Compound; Space group; Functional; net spin moment [μ_B/atom]
Cu4In3Si4BS16; P-4; r²SCAN; 0.00
Ta4W4InSe; I4mm; PBEsol; 0.00